Simulation summary

hydroxylated (101) face of α-cristobalite SiO$_{2}$ with 4.9 OH nm⁻² present as single silanols, band of the Si-O stretch of OH bonded to Hf and Si (mixed with the torsion of OH bonded to Si; 2 modes per cell) at the reacting site before the step Hf-O-H* + SiH3(NiPr2) → Hf-O-SiH3* + HNiPr2 (earlier: HfCl4 binds at O-H and loses Cl as HCl, then H2O replaces the grafted group's Cl with OH, releasing HCl (three times)), 1.6 nm² cell; PBEsol; mean length of the bonds involved in the stretch 1.679 Å
otherwise H-covered Si(111), band of the Si-H stretch of SiH bonded to three Si (2 modes per cell) at the reacting site after the step SiHCl3(g) → SiHCl2* + Cl* (at two neighbouring top atoms (bare Si and bare Si)), 1.2 nm² cell; rev-vdW-DF2 (remark: the product may have lower forms); mean length of the bonds involved in the stretch 1.502 Å
β-phase Si$_{3}$N$_{4}$ (0001) surface with areal densities of 6.0 NH$_{2}$/nm² and 6.0 NH/nm², band of the C-C stretch of CH bonded to two C and Ru (mixed with the bend of CH bonded to two C and Ru; the higher in wavenumber of 2 such; one mode per cell) at the reacting site after the step Ru(chd)(CO)3 → Ru(chd)(CO)2* + CO (chd = 1,3-cyclohexadiene), 1.5 nm² cell; r2SCAN+rVV10 (remark: the product may have lower forms); mean length of the bonds involved in the stretch 1.424 Å; bond-projected interatomic force constant in Cartesian coordinates 29.4 eV/Å²; assigned motion's contribution to the vibrational band 57 %
amorphous InGaZnO4 with 6.9 OH per nm², band of the O-H stretch of hydrogen-bonded OH bonded to two Zn (one mode per cell) at the reacting site after the step O-HfCl3* + H2O → O-HfCl2(OH)* + HCl (earlier: HfCl4 binds at O-H and loses Cl as HCl), 1.2 nm² cell; rev-vdW-DF2 (remark: one small patch, and a learned potential made the glass; other bonds also changed, which the equation doesn't show; the product may have lower forms); mean length of the bonds involved in the stretch 0.990 Å